PBEsol + non-self-consistent spin-orbit coupling on rescaled r2SCAN geometries predicts that a freestanding 3.22-nm-thick (010)-oriented thin film of zirconium disilicide (Cmcm, No. 63) (21 atomic planes, Si termination top and bottom, bulk-truncated d12(Si–Zr) = 2.14 Å, 300 K, I ∥ [100]) (remark: not checked against measurements) has a ballistic conductance per width (Fermi level shifted by -0.2 eV) of 15.5 G₀/nm, a ballistic conductance per width (Fermi level shifted by -0.1 eV) of 14.8 G₀/nm, a ballistic conductance per width (Fermi level shifted by +0.1 eV) of 14.8 G₀/nm and a ballistic conductance per width (Fermi level shifted by +0.2 eV) of 16.2 G₀/nm. DFT-r2SCAN gives a freestanding 1.32-nm-thick (110)-oriented thin film of Al3 Os2 (I4/mmm, No. 139) (number of atomic layers: 6, T: 300 K, transport axis: [1-1-1]) (remark: not checked against measurements) a ballistic conductance per width of 7.38 G₀/nm, a ballistic conductance per cross-sectional area of 0.434 ×10¹⁵ S/m², a ratio to the bulk's ballistic conductance per area of 1.45 and a ratio to the bulk's conductivity (at the same constant relaxation time) of 1.03. PBEsol on rescaled r2SCAN geometries gives a freestanding 2.14-nm-thick (001)-oriented thin film of Al3 Ru2 (I4/mmm, No. 139) (15 atomic planes, Al termination top and bottom, bulk-truncated d12(Al–Ru) = 1.26 Å, 300 K, I ∥ [010]) (remark: not checked against measurements) a ballistic conductance per width of 13.5 G₀/nm, a ballistic conductance per cross-sectional area of 0.488 ×10¹⁵ S/m², a ratio to the bulk's ballistic conductance per area of 0.991 and a ratio to the bulk's conductivity (at the same constant relaxation time) of 1.04. DFT-r2SCAN gives a freestanding 0.2-nm-thick (010)-oriented thin film of Ru2 Si1 (Pnma, No. 62) (conduction along [001] at 300 K, thickness of 1 atomic plane) (remark: not checked against measurements; magnetic here, unlike the bulk, perhaps spuriously) a ballistic conductance per width (Fermi level shifted by -0.2 eV) of 1.37 G₀/nm, a ballistic conductance per width (Fermi level shifted by -0.1 eV) of 1.14 G₀/nm, a ballistic conductance per width (Fermi level shifted by +0.1 eV) of 1.46 G₀/nm and a ballistic conductance per width (Fermi level shifted by +0.2 eV) of 2.08 G₀/nm. PBEsol on rescaled r2SCAN geometries predicts that a free-standing 1.11 nm thick (001) film of Al3Hf (I4/mmm) (D022 structure, 5 atomic layers, both faces Al-terminated, 300 K, current along [010]) (remark: not checked against measurements) has a ballistic conductance per width (Fermi level shifted by -0.2 eV) of 6.37 G₀/nm, a ballistic conductance per width (Fermi level shifted by -0.1 eV) of 6.34 G₀/nm, a ballistic conductance per width (Fermi level shifted by +0.1 eV) of 6.94 G₀/nm and a ballistic conductance per width (Fermi level shifted by +0.2 eV) of 6.11 G₀/nm. PBEsol + non-self-consistent spin-orbit coupling on rescaled r2SCAN geometries predicts that a freestanding 1.79-nm-thick (001)-oriented thin film of platinum monosilicide (Pnma, No. 62) (24 atomic planes, Si termination top and bottom, bulk-truncated d12(Si–Pt) = 0.66 Å, 300 K, I ∥ [100]) (remark: not checked against measurements) has a ballistic conductance per width (Fermi level shifted by -0.2 eV) of 7.77 G₀/nm, a ballistic conductance per width (Fermi level shifted by -0.1 eV) of 8.09 G₀/nm, a ballistic conductance per width (Fermi level shifted by +0.1 eV) of 8.08 G₀/nm and a ballistic conductance per width (Fermi level shifted by +0.2 eV) of 8.73 G₀/nm. RPBE on rescaled r2SCAN geometries predicts that a freestanding 1.3-nm-thick (0001)-oriented thin film of tantalum(III) nitride (P-6m2, No. 187) (conduction along [11-20] at 300 K, ordered array of 6.7 oxygen adatoms per nm² on the upper face of 9 atomic layers ending in tantalum on both sides) (remark: not checked against measurements; a slightly lower magnetic state may exist) has a ballistic conductance per width of 7.98 G₀/nm, a ballistic conductance per cross-sectional area of 0.472 ×10¹⁵ S/m², a ratio to the bulk's ballistic conductance per area of 11.4 and a ratio to the bulk's conductivity (at the same constant relaxation time) of 10.6. PBEsol on rescaled r2SCAN geometries predicts that a freestanding 0.43-nm-thick (10-11)-oriented thin film of tantalum disilicide (P6222, No. 180) (11 atomic planes, both surfaces truncated at the Si plane 0.67 Å above the next Si plane, current in the [1-210] direction at 300 K) (remark: not checked against measurements; functionals differ widely on its moments) has a ballistic conductance per width of 2.52 G₀/nm, a ballistic conductance per cross-sectional area of 0.457 ×10¹⁵ S/m², a ratio to the bulk's ballistic conductance per area of 1.22, a ratio to the bulk's conductivity (at the same constant relaxation time) of 0.654 and a share of the ballistic conductance in the majority spin channel of 48 %. RPBE on rescaled r2SCAN geometries predicts that a freestanding 1.16-nm-thick (100)-oriented thin film of trimolybdenum silicide (Pm-3n, No. 223) (9-layer slab, Mo/Si-terminated on both sides, transport along the lower-conductivity in-plane <100> direction at 300 K) (remark: not checked against measurements) has a ballistic conductance per width of 10.5 G₀/nm, a ballistic conductance per cross-sectional area of 0.696 ×10¹⁵ S/m², a ratio to the bulk's ballistic conductance per area of 0.866 and a ratio to the bulk's conductivity (at the same constant relaxation time) of 0.597. RPBE on rescaled r2SCAN geometries gives a freestanding 3.11-nm-thick (110)-oriented thin film of copper dialuminide (I4/mcm, No. 140) (29 atomic layers, Al termination on both faces, as-cut d12 = 1.35 Å to the subsurface Al layer, ordered O overlayer on the top face, coverage 4.9 atoms nm⁻², T = 300 K, I ∥ [1-1-1]) (remark: not checked against measurements) a ballistic conductance per width of 26.1 G₀/nm, a ballistic conductance per cross-sectional area of 0.637 ×10¹⁵ S/m², a ratio to the bulk's ballistic conductance per area of 0.656, a ratio to the bulk's conductivity (at the same constant relaxation time) of 0.469 and a ratio to the clean film's ballistic conductance (along the same crystal direction) of 0.795. PBEsol on rescaled r2SCAN geometries gives a freestanding 2.9-nm-thick (10-11)-oriented thin film of titanium (P63/mmc, No. 194) (26-atomic-layer slab, Ti termination on both sides, each cut 0.37 Å above the adjacent layer, 300 K, current ∥ [1-210]) (remark: not checked against measurements; functionals differ widely on its moments) a ballistic conductance per width (Fermi level shifted by -0.2 eV) of 20.2 G₀/nm, a ballistic conductance per width (Fermi level shifted by -0.1 eV) of 19.8 G₀/nm, a ballistic conductance per width (Fermi level shifted by +0.1 eV) of 23.2 G₀/nm and a ballistic conductance per width (Fermi level shifted by +0.2 eV) of 28.7 G₀/nm. PBEsol on rescaled r2SCAN geometries predicts that a freestanding 0.62-nm-thick (110)-oriented thin film of cobalt monosilicide (P213, No. 198) (12 layers, Si on both surfaces, cut plane 0.58 Å above the next Co/Si layer, 3.7 O per nm² as an ordered adlayer on the top surface, 300 K, current in the [001] direction) (remark: not checked against measurements; functionals differ widely on its moments) has a ballistic conductance per width of 2.47 G₀/nm, a ballistic conductance per cross-sectional area of 0.308 ×10¹⁵ S/m², a ratio to the bulk's ballistic conductance per area of 4.07, a ratio to the bulk's conductivity (at the same constant relaxation time) of 3.03, a share of the ballistic conductance in the majority spin channel of 52 % and a ratio to the clean film's ballistic conductance (along the same crystal direction) of 0.640. DFT-PBEsol predicts that a freestanding 0.68-nm-thick (111)-oriented thin film of platinum (Fm-3m, No. 225) (slab of 3 atomic layers, ordered H adlayer (7.5 atoms/nm²) on the top surface, 300 K, transport along [10-1]) (remark: not checked against measurements) has a ballistic conductance per width of 13.2 G₀/nm, a ballistic conductance per cross-sectional area of 1.51 ×10¹⁵ S/m², a ratio to the bulk's ballistic conductance per area of 0.704, a ratio to the bulk's conductivity (at the same constant relaxation time) of 0.543 and a ratio to the clean film's ballistic conductance (along the same crystal direction) of 0.787. PBEsol + non-self-consistent spin-orbit coupling on rescaled r2SCAN geometries predicts that a freestanding 0.49-nm-thick (0001)-oriented thin film of tantalum heminitride (P-3m1, No. 164) (3 atomic planes, Ta termination top and bottom, bulk-truncated d12(Ta–N) = 1.26 Å, 300 K, I ∥ [11-20]) (remark: not checked against measurements) has a ballistic conductance per width (Fermi level shifted by -0.2 eV) of 5.25 G₀/nm, a ballistic conductance per width (Fermi level shifted by -0.1 eV) of 5.15 G₀/nm, a ballistic conductance per width (Fermi level shifted by +0.1 eV) of 5.77 G₀/nm and a ballistic conductance per width (Fermi level shifted by +0.2 eV) of 6.07 G₀/nm. RPBE on rescaled r2SCAN geometries predicts that a freestanding 2.99-nm-thick (0001)-oriented thin film of Al3 Cu2 (P-3m1, No. 164) (30 atomic planes, Al termination top and bottom, bulk-truncated d12(Al–Cu) = 0.95 Å, 300 K, I ∥ [11-20]) (remark: not checked against measurements; run without spin, though it may be magnetic) has a ballistic conductance per width of 24.1 G₀/nm, a ballistic conductance per cross-sectional area of 0.611 ×10¹⁵ S/m², a ratio to the bulk's ballistic conductance per area of 1.01 and a ratio to the bulk's conductivity (at the same constant relaxation time) of 0.813. RPBE on rescaled r2SCAN geometries gives a freestanding 1.28-nm-thick (100)-oriented thin film of nickel monosilicide (Pnma, No. 62) (conduction along [001] at 300 K, slab of 20 atomic layers cleaved to leave Si 0.87 Å above the underlying Ni plane on each face, ordered array of 5.4 N adatoms per nm² on the upper face) (remark: not checked against measurements; partly reconstructed from the ideal cut; functionals differ widely on its moments) a ballistic conductance per width (Fermi level shifted by -0.2 eV) of 3.95 G₀/nm, a ballistic conductance per width (Fermi level shifted by -0.1 eV) of 4.58 G₀/nm, a ballistic conductance per width (Fermi level shifted by +0.1 eV) of 5.54 G₀/nm and a ballistic conductance per width (Fermi level shifted by +0.2 eV) of 5.47 G₀/nm. DFT-PBEsol predicts that a freestanding 3-nm-thick (111)-oriented thin film of cobalt metal (Fm-3m, No. 225) (number of atomic layers: 15, T: 300 K, transport axis: [1-21]) (remark: not checked against measurements) has a ballistic conductance per width of 49.4 G₀/nm, a ballistic conductance per cross-sectional area of 1.28 ×10¹⁵ S/m², a ratio to the bulk's ballistic conductance per area of 0.761, a ratio to the bulk's conductivity (at the same constant relaxation time) of 0.780 and a share of the ballistic conductance in the majority spin channel of 38 %. PBEsol + non-self-consistent spin-orbit coupling on rescaled r2SCAN geometries gives a freestanding 5.38-nm-thick (001)-oriented thin film of zirconium trialuminide (I4/mmm, No. 139) (D0_23, 37-layer slab, both surfaces Al-terminated, cut 2.14 Å above the underlying Al/Zr layer, T = 300 K, transport along [010]) (remark: not checked against measurements) a ballistic conductance per width of 30.2 G₀/nm, a ballistic conductance per cross-sectional area of 0.437 ×10¹⁵ S/m², a ratio to the bulk's ballistic conductance per area of 0.989 and a ratio to the bulk's conductivity (at the same constant relaxation time) of 0.931. RPBE on rescaled r2SCAN geometries gives a freestanding 3.09-nm-thick (100)-oriented thin film of osmium monosilicide (Pm-3m, No. 221) (thickness 21 atomic layers, two Si-terminated surfaces, T = 300 K, I ∥ [010]) (remark: not checked against measurements; functionals differ widely on its moments) a ballistic conductance per width (Fermi level shifted by -0.2 eV) of 21.6 G₀/nm, a ballistic conductance per width (Fermi level shifted by -0.1 eV) of 21.7 G₀/nm, a ballistic conductance per width (Fermi level shifted by +0.1 eV) of 19.6 G₀/nm and a ballistic conductance per width (Fermi level shifted by +0.2 eV) of 18.4 G₀/nm. RPBE on rescaled r2SCAN geometries gives a freestanding 5.08-nm-thick (100)-oriented thin film of titanium(III) nitride (Fm-3m, No. 225) (number of atomic layers: 24, T: 300 K, transport axis: [001]) (remark: not checked against measurements) a ballistic conductance per width (Fermi level shifted by -0.2 eV) of 66.1 G₀/nm, a ballistic conductance per width (Fermi level shifted by -0.1 eV) of 69.1 G₀/nm, a ballistic conductance per width (Fermi level shifted by +0.1 eV) of 73.4 G₀/nm and a ballistic conductance per width (Fermi level shifted by +0.2 eV) of 76.4 G₀/nm. RPBE on rescaled r2SCAN geometries predicts that a freestanding 1.04-nm-thick (111)-oriented thin film of gold dialuminide (Fm-3m, No. 225) (9 atomic planes, Al termination top and bottom, bulk-truncated d12(Al–Au) = 0.87 Å, 300 K, I ∥ [10-1]) (remark: not checked against measurements) has a ballistic conductance per width of 9.28 G₀/nm, a ballistic conductance per cross-sectional area of 0.682 ×10¹⁵ S/m², a ratio to the bulk's ballistic conductance per area of 0.976 and a ratio to the bulk's conductivity (at the same constant relaxation time) of 0.638. PBEsol + non-self-consistent spin-orbit coupling on rescaled r2SCAN geometries gives a freestanding 1.28-nm-thick (001)-oriented thin film of rhodium monosilicide (Pnma, No. 62) (16 atomic planes, Si termination top and bottom, bulk-truncated d12(Si–Rh) = 0.93 Å, 300 K, I ∥ [010]) (remark: not checked against measurements) a ballistic conductance per width of 8.38 G₀/nm, a ballistic conductance per cross-sectional area of 0.511 ×10¹⁵ S/m², a ratio to the bulk's ballistic conductance per area of 1.36 and a ratio to the bulk's conductivity (at the same constant relaxation time) of 1.24. RPBE on rescaled r2SCAN geometries predicts that a freestanding 0.78-nm-thick (101)-oriented thin film of ditantalum silicide (I4/mcm, No. 140) (12 atomic planes, Ta termination top and bottom, bulk-truncated d12(Ta–Si) = 0.34 Å, 300 K, I ∥ [010]) (remark: not checked against measurements) has a ballistic conductance per width of 3.86 G₀/nm, a ballistic conductance per cross-sectional area of 0.379 ×10¹⁵ S/m², a ratio to the bulk's ballistic conductance per area of 0.944 and a ratio to the bulk's conductivity (at the same constant relaxation time) of 0.556. PBEsol on rescaled r2SCAN geometries gives a freestanding 1.28-nm-thick (0001)-oriented thin film of tungsten monocarbide (P-6m2, No. 187) (conduction along [11-20] at 300 K, ordered array of 6.8 hydrogen adatoms per nm² on the upper face of 9 atomic layers ending in tungsten on both sides) (remark: not checked against measurements) a ballistic conductance per width (Fermi level shifted by -0.2 eV) of 6.89 G₀/nm, a ballistic conductance per width (Fermi level shifted by -0.1 eV) of 6.95 G₀/nm, a ballistic conductance per width (Fermi level shifted by +0.1 eV) of 7.25 G₀/nm and a ballistic conductance per width (Fermi level shifted by +0.2 eV) of 7.60 G₀/nm.